Computed values

Task: estimate the rev-vdW-DF2 result for the band of the O-H stretch of hydrogen-bonded OH bonded to three Zn (4 modes per cell) on OH-covered wurtzite ZnO(10$\bar{1}$0) with 3.0 terminal OH nm⁻², 3.0 bridging OH nm⁻² and 3.0 H$_2$O nm⁻² (1.3 nm² cell).
Answer: mean length of the stretching bonds 1.011 Å

Q: What does DFT-PBEsol give for the band of the O-H stretch of OH bonded to Si (2 modes per cell) at the reacting site before the step Mo(CO)6 → Mo(CO)5* + CO on α-cristobalite SiO$_2$(101) surface with 4.9 single silanol groups per nm² (1.6 nm² cell)?
A: The mean length of the stretching bonds is 0.979 Å.

Task: estimate the rev-vdW-DF2 result for the band of the N-H stretch of hydrogen-bonded NH bonded to two Si (2 modes per cell) on a-Si$_3$N$_4$ surface model with NH$_2$ and NH terminations (areal densities of 4.3 and 4.3 nm⁻², respectively) (1.2 nm² cell) (remark: one small patch, and a learned potential made the glass).
Answer: mean length of the stretching bonds 1.027 Å

Task: estimate the r2SCAN+rVV10 result for the band of the Hf-Cl stretch of Cl bonded to Hf (the lower in wavenumber of 2 such; one mode per cell) at the reacting site after the step O-H* + HfCl4 → O-HfCl3* + HCl on OH/H-terminated Ge(100)-(2×1) (one of each per dimer, all OH on the same side of the dimer row) (1.3 nm² cell) (remark: the product may have lower forms).
Answer: mean length of the stretching bonds 2.417 Å, Cartesian force constant between the bond's two atoms (along the bond) 8.4 eV/Å² and share of the named motion in the band 71 %

Q: What does rev-vdW-DF2 give for the band of the Si-H stretch of SiH2 bonded to two Si (4 modes per cell) at the reacting site before the step H* + H* → H2(g) (with one atom from each of two neighbouring top atoms that aren't dimerised (SiH-H and SiH-H); each site atom also has an outer H) on H-covered Si(001)-2×1 (2.4 nm² cell)?
A: The mean length of the stretching bonds is 1.501 Å.

Q: What does rev-vdW-DF2 give for the band of the O-H stretch of OH bonded to Hf (one mode per cell) at the reacting site before the step O-H* + WF6 → O-WF5* + HF on hydroxylated monoclinic HfO$_2$($\bar{1}$11) with terminal and bridging OH densities of 2.3 and 2.3 nm⁻² respectively (1.3 nm² cell)?
A: The mean length of the stretching bonds is 0.972 Å.

Task: estimate the DFT-PBEsol result for the band of the O-H stretch of hydrogen-bonded OH bonded to two Al (the higher in wavenumber of 2 such; one mode per cell) at the reacting site after the step O-H* + MoCl5 → O-MoCl4* + HCl on hydroxylated α-Al$_2$O$_3$(0001) (15.3 bridging OH/nm²) (1.4 nm² cell) (remark: the product may have lower forms).
Answer: mean length of the stretching bonds 0.985 Å

Q: What does rev-vdW-DF2 give for the band of the O-H stretch of OH bonded to two Zn (the lower in wavenumber of 2 such; one mode per cell) on a-InGaZnO$_4$ (6.9 OH/nm²) (1.2 nm² cell) (remark: one small patch, and a learned potential made the glass)?
A: The mean length of the stretching bonds is 0.983 Å.